Calculated properties

Ir self-adatom on Ir(111) with 25 at.% Ga in the outermost layer by r2SCAN+rVV10 (remark: the added element's arrangement is assumed) -> distance to the nearest Ir atom (at the easiest hop's saddle) 2.40 Å, height above the clean surface's outermost atom (at the easiest hop's saddle) 1.68 Å, Bader charge (at the easiest hop's saddle) -0.17 e, magnitude of its Hirshfeld spin moment (at the easiest hop's saddle) 1.22 μB
gaseous ScH⁻, doublet, anion of: scandium monohydride by ωB97X-D3(BJ) -> Hirshfeld charge on the Sc atom -0.68 e, Hirshfeld charge on the H atom -0.32 e, Hirshfeld spin population on the Sc atom 1.00, Hirshfeld spin population on the H atom 0.00
reaction Co(CH2CHCH2)(CO)3(g) + 2/3 Si3H8(g) → CoSi2(s) + CH3CHCH2(g) + 3 CO(g) + 13/6 H2(g) by RPBE//rev-vdW-DF2 (remark: this method missed its lab check, putting depositions too far uphill) -> electronic reaction energy 0.18 eV, reaction free energy with each gas at 1 bar (200 °C) -2.67 eV, reaction free energy with each gas at 1 bar (300 °C) -3.22 eV, reaction free energy with each gas at 1 bar (400 °C) -3.77 eV
interstitial O at the coincidence interface of B20 CoSi(001) with Ru(0001), area per solute 0.96 nm², surface cell ratio 5:15, relative rotation 11.6°, residual Ru strain 2.5% / -1.4% by DFT-r2SCAN (remark: not checked against measurements; an idealized interface, with no sites tried inside the Ru; may not be fully relaxed; the host has moments that may be an artifact; the interface was relaxed in a higher electronic state; the conductor would break within itself first) -> free-surface segregation energy from an interstitial site in bulk CoSi (negative if bound) (solute on the CoSi fracture surface) -4.10 eV
amorphous Ga-Zn oxide (Ga:Zn = 1:2), O atom (bonded to 2 Ga and 2 Zn; 3.02 Å from the defect) at interstitial H (charge +1; as a hydroxyl; nearest metals Zn at 2.3 Å, Zn at 2.4 Å, Ga at 2.5 Å, Zn at 2.5 Å and Zn at 2.6 Å) by LAK on r2SCAN geometries (remark: such values missed their lab check; a learned potential made the glass) -> quadrupole coupling C_Q of ¹⁷O -2.44 MHz
hydroxylated (-111) face of monoclinic-phase HfO<sub>2</sub> bearing 2.3 terminal and 2.3 bridging OH groups per square nanometer, O atom (in C9H17HfN2O3; bonded to 2 O) of the adsorbed product of the step O-Hf(C5H5)(NMe2)2* + O3 → O-Hf(NMe2)2(C5H5O3)* (earlier: HfCp(NMe2)3 binds at O-H and loses NMe2 as HNMe2), surface concentration Γ = 0.76 nm⁻² by r2SCAN ΔSCF on r2SCAN+rVV10 geometries (remark: its lab check passed, but had no case like this; the product may have lower forms) -> initial-state part of the O 1s shift (relative to the substrate's own line) 3.34 eV
aluminum nitride, Na substitutional on Al (Na<sub>Al</sub>), best-case growth conditions for incorporation, μ_Na = 0 eV and μ_Al = -2.23 eV with the elemental standard states as zero by r2SCAN with HSE06 band edges + a polaron self-interaction correction (remark: not converged with the cell's size; not checked against measurements) -> formation energy with Fermi level at valence band top (charge -1) 6.66 eV
Cu<sub>2</sub>O(100) with 5.6×10¹⁴ cm⁻² bridging OH (copper native oxide model), reaction Ru(EtCp)(dmpd) → C14H19Ru* + H* (by C-H scission; Ru(EtCp)(dmpd) = (2,4-dimethylpentadienyl)(ethylcyclopentadienyl)ruthenium), 1.43 nm² supercell by rev-vdW-DF2//r2SCAN+rVV10 (remark: r2SCAN+rVV10 missed its lab check on barriers) -> transition-state energy (relative to the separated reactants) 0.62 eV
Si<sub>36</sub>O<sub>75</sub>H<sub>6</sub> model of amorphous SiO<sub>2</sub> with a 1:6 OH-to-Si ratio, reaction Si-OH + HF → Si-F + H2O of one molecule with one Si-OH bond, at one 1.6 Å bond picked for a low product, with the attacked Si bonded to 4 O, and the leaving O to 1 H and 1 Si at an angle of 118° to the bond, in the product by r2SCAN+rVV10 (remark: the glass is a bond-switching model) -> Bader charge of the attacked Si 3.28 e, Bader charge of the molecule's F -0.85 e
otherwise hydrogen-terminated Si(110) surface, reaction SiCl3* + H* → SiCl2* + HCl(g) (elimination from an adsorbed fragment; the group's Cl leaves with the other site's H, and its Si atom bonds to that site) at two bonded surface atoms (Ge-SiCl3 and Ge-H), 1.25 nm² supercell by transition-state theory on HSE06-D3(BJ)//r2SCAN+rVV10 with a ωB97M-V cluster correction (remark: not checked against measurements; the saddle may be that of another motion) -> log10 of the rate constant of crossing the barrier in s⁻¹ (400 °C) -6.6, log10 of the rate constant of crossing the barrier in s⁻¹ (600 °C) -1.8, log10 of the rate constant of crossing the barrier in s⁻¹ (800 °C) 1.3, log10 of the rate constant of crossing the barrier in s⁻¹ (1000 °C) 3.3
the reaction CH2OH* → HCHO* + H* on Ru(10-11) by harmonic transition-state theory on r2SCAN+rVV10//rev-vdW-DF2 (remark: the same calculation in rev-vdW-DF2 missed its lab check on barriers) -> log10 of the forward rate constant in s⁻¹ (200 °C) 8.0, log10 of the forward rate constant in s⁻¹ (300 °C) 8.9, log10 of the forward rate constant in s⁻¹ (400 °C) 9.6, log10 of the backward rate constant in s⁻¹ (300 °C, per site at unit coverages) -0.2
Si4O5N2 on Si(001), N dangling bond (backed by two Si) (charge -1; 3.8 Å into the amorphous Si4O5N2 from the interface; nearest its centre are N at 0.0 Å, Si at 1.6 Å and Si at 1.6 Å) in a stack by PBEsol on HSE06 geometries (remark: atoms' shifts narrowly missed their lab check; one small model of the interface) -> initial-state N 1s binding-energy shift caused by the defect (one atom 0.0 Å from the defect's centre) -2.67 eV, initial-state Si 2p binding-energy shift caused by the defect (mean over 2 atoms 1.6 Å from the defect's centre) -1.46 eV, initial-state O 1s binding-energy shift caused by the defect (mean over 2 atoms 2.7 Å from the defect's centre, the lower in value of 2 sorts there) -0.97 eV, initial-state O 1s binding-energy shift caused by the defect (one atom 2.7 Å from the defect's centre, the higher in value of 2 sorts there) -0.84 eV, initial-state N 1s binding-energy shift caused by the defect (one atom 2.8 Å from the defect's centre) -0.75 eV, initial-state N 1s binding-energy shift caused by the defect (one atom 2.9 Å from the defect's centre, the lower in value of 2 sorts there) -0.86 eV
near-interface O_i at the GaN(0001)/Al<sub>2</sub>O<sub>3</sub> interface, 3.1 Å into the amorphous Al2O3 from interface 1, the Ga face, (0001), of GaN against Al2O3, bonded to 2 Al + 1 O at charge 0, bonded to 3 Al at charge -2 by TASK (remark: one site in one model; shallow levels aren't counted) -> stable charge with the Fermi level at the VBM of GaN 0.00 e, stable charge with the Fermi level at the CBM of GaN -2 e
CH<sub>3</sub>OH* -> CH<sub>2</sub>OH* + H* on RhSi(011) with the MnP structure, Si-terminated, in the b < a < c setting by RPBE//rev-vdW-DF2 (remark: not checked against measurements) -> reaction energy (each species adsorbed separately) 0.21 eV
polar orthorhombic (Pca21) ZrO2 with Sr on 3.12% of the cation sites and compensating vacancies on 1.56% of the O sites, (111) film at -2% biaxial strain, one quasi-random Zr31SrO63 cell by r2SCAN+rVV10 -> volume per cation site 33.37 Å³, mean polar displacement of the anions from their fluorite sites 0.297 Å, mean in-plane stress (positive if tensile) -7.8 GPa
Pt<sub>2</sub>Al (Pnma), r2SCAN-relaxed structure, b < a < c by DFT-r2SCAN -> product ρλ of resistivity and mean free path (constant mean free path, along a) 23.9 ×10⁻¹⁶ Ω m², product ρλ of resistivity and mean free path (constant mean free path, along b) 14.6 ×10⁻¹⁶ Ω m², product ρλ of resistivity and mean free path (constant mean free path, along c) 12.3 ×10⁻¹⁶ Ω m², product ρλ of resistivity and mean free path (constant mean free path, from the conductivity's mean over directions) 15.7 ×10⁻¹⁶ Ω m²